First-principles data

rhombohedral SiCl3 in R-3, +0.75% shear strain between [1-100] and [11-20] by rev-vdW-DF2 (remark: doubtful) -> harmonic average of the effective mass of holes over crystal directions 2.388 m0
cubic GeHfO3 in Pm-3m by MS-PBEl (remark: doubtful) -> harmonic average of the effective mass of holes over crystal directions 1.601 m0
orthorhombic AgC2N3 in Cmcm, -1% uniaxial strain along [001] by LAK (remark: doubtful) -> harmonic average of the effective mass of holes over crystal directions 1.115 m0
Sr2MgSe3 in P-3m1 by MS2 -> harmonic average of the effective mass of holes over crystal directions 0.458 m0
orthorhombic Cl in Cmce, at 1.5 GPa by vdW-DF-cx (remark: doubtful) -> harmonic average of the effective mass of holes over crystal directions 2.942 m0
rhombohedral AgKC2N2 in R-3m, -3% uniaxial strain along [1-100], other dimensions held by GGA-PBEsol -> harmonic average of the effective mass of holes over crystal directions 2.502 m0, energy difference ΔE with respect to the unstrained lattice 0.985 meV atom⁻¹, uniaxial stress (tension positive) -0.343 GPa
trigonal NiKO6I in P312, -1.2% uniaxial strain along [0001] by GGA-PBEsol (remark: doubtful) -> harmonic average of the effective mass of holes over crystal directions 4.237 m0
rhombohedral HfIn2MgO6 in R-3, -1.5% uniaxial strain along [1-100], other dimensions held by optB88-vdW (remark: doubtful) -> harmonic average of the effective mass of holes over crystal directions 1.605 m0
monoclinic Zn4SeTe2S in Cm by GLLB-SC -> harmonic average of the effective mass of holes over crystal directions 0.316 m0
MgMn4SeTe4 in R3m by r²SCAN -> harmonic average of the effective mass of holes over crystal directions 0.316 m0, largest single-site spin moment (m_max) 4.503 μB
C2Cl16Si6 in P-1 by GAM (remark: doubtful) -> harmonic average of the effective mass of holes over crystal directions 7.093 m0
InGaAlTe3 in Cm by rev-vdW-DF2 -> harmonic average of the effective mass of holes over crystal directions 0.574 m0